Simulation summary

formula	system	method	remark	result
OH/H-terminated Si(100)-(2×1) (one of each per dimer, all OH on the same side of the dimer row)	band of the C-C stretch of CH3 bonded to C (mixed with the rock of CH3 bonded to C; the higher in wavenumber of 2 such; 2 modes per cell) at the reacting site after the step O-H* + Hf(NEtMe)4 → O-Hf(NEtMe)3* + HNEtMe, 1.2 nm² surface cell	rev-vdW-DF2	the product may have lower forms	mean internuclear distance r of the bonds taking part in the stretch 1.530 angstrom
bare Mo(110)	band of the symmetric Mo-O stretch of O bonded to three Mo (one mode per cell) at the reacting site after the step OMe* → O* + CH3* (earlier: OMe is adsorbed alone), 1.1 nm² cell	rev-vdW-DF2	the product may have lower forms	mean internuclear distance r of the bonds taking part in the stretch 2.060 angstrom
β-Si₃N₄(0001) with NH₂ and NH coverages of 6.0 and 6.0 nm⁻²	band of the Si-N stretch of NH bonded to Hf and Si (one mode per cell) at the reacting site after the step N-Hf(NH2)(NEtMe)2* + NH3 → N-Hf(NH2)2(NEtMe)* + HNEtMe (earlier: Hf(NEtMe)4 binds at N-H and loses NEtMe as HNEtMe, then NH3 replaces the grafted group's NEtMe with NH2, releasing HNEtMe), 1.5 nm² surface cell	r2SCAN+rVV10	the product may have lower forms	mean internuclear distance r of the bonds taking part in the stretch 1.704 angstrom; bond-parallel Cartesian force constant k_∥ between the two bonded atoms 21.0 eV/Å²; portion of the band attributable to the stated motion 69 %
Q³ α-cristobalite SiO₂(101) surface (4.9 SiOH nm⁻²)	band of the Si-O stretch of OH bonded to Si (mixed with the bend of OH bonded to Si; motion of the slab's own bonds; 6 modes per cell) at the reacting site before the step La-O-H* + HfCl4 → La-O-HfCl3* + HCl (earlier: LaCp3 binds at O-H and loses Cp as CpH, then H2O replaces the grafted group's Cp with OH, releasing CpH (twice)), 1.6 nm² surface cell	r2SCAN+rVV10	other bonds also changed, which the equation doesn't show	mean internuclear distance r of the bonds taking part in the stretch 1.635 angstrom; bond-parallel Cartesian force constant k_∥ between the two bonded atoms 25.6 eV/Å²; portion of the band attributable to the stated motion 50 %
bare Ru(0001)	band of the Co-C stretch of C bonded to Co, O and three Ru (one mode per cell) at the reacting site after the step CoCp(CO)2 → Co(C5H5)(CO)* + CO*, 1.0 nm² cell	GGA-PBEsol	the product may have lower forms	mean internuclear distance r of the bonds taking part in the stretch 1.798 angstrom
bare monoclinic HfO₂ (-111) slab	band of the Hf-Cl stretch of Cl bonded to Hf (one mode per cell) at the reacting site before the step HfCl3* → HfCl2* + Cl* (earlier: HfCl4 dissociates at its bond to Cl), 1.3 nm² surface cell	r2SCAN+rVV10	-	mean internuclear distance r of the bonds taking part in the stretch 2.311 angstrom; bond-parallel Cartesian force constant k_∥ between the two bonded atoms 16.0 eV/Å²
Ir(111) with 0.25 ML of O in fcc hollows, (2×2)	band of the symmetric C-H stretch of CH3 bonded to C (one mode per cell) at the reacting site after the step Ru(EtCp)2 → C14H17Ru* + H* (Ru(EtCp)2 dissociates at a C-H bond of an ethyl's CH3), 1.0 nm² surface cell	GGA-PBEsol	the product may have lower forms	mean internuclear distance r of the bonds taking part in the stretch 1.104 angstrom
a-InGaZnO₄ with 6.9 surface OH sites per nm²	band of the symmetric Al-C stretch of CH3 bonded to Al (mixed with the rock of CH3 bonded to Al; one mode per cell) at the reacting site before the step O-H* + O-AlMe2* → (O)2AlMe* + CH4 (earlier: AlMe3 monomer binds at O-H and loses Me as CH4), 1.2 nm² surface cell	GGA-PBEsol	one small patch, and a learned potential made the glass	mean internuclear distance r of the bonds taking part in the stretch 1.971 angstrom
clean Al(111) surface	band of the antisymmetric Si-C stretch of CH3 bonded to Si (one mode per cell) at the reacting site after the step SiMe3* → SiMe2* + Me* (earlier: SiMe3(NMe2) dissociates at its bond to NMe2), 1.1 nm² surface cell	GGA-PBEsol	the product may have lower forms	mean internuclear distance r of the bonds taking part in the stretch 1.921 angstrom
bare InP(110) surface	band of the Mo-Cl stretch of Cl bonded to Mo (one mode per cell) at the reacting site after the step MoO2Cl2 → MoO2Cl* + Cl*, 1.5 nm² surface cell	GGA-PBEsol	the product may have lower forms	mean internuclear distance r of the bonds taking part in the stretch 2.230 angstrom
bare AlN(10-10)	band of the C-H stretch of CH3 bonded to N (the 3rd highest in wavenumber of 6 such; one mode per cell) at the reacting site after the step Hf(NMe2)4 → Hf(NMe2)3* + NMe2*, 0.9 nm² cell	rev-vdW-DF2	the product may have lower forms	mean internuclear distance r of the bonds taking part in the stretch 1.100 angstrom
OH-terminated α-Al₂O₃(0001) with 15.3 bridging OH nm⁻²	band of the O-H stretch of hydrogen-bonded OH bonded to two Al (3 modes per cell) at the reacting site after the step O-H* + SiCl4 → O-SiCl3* + HCl, 1.4 nm² surface cell	GGA-PBEsol	the product may have lower forms	mean internuclear distance r of the bonds taking part in the stretch 0.973 angstrom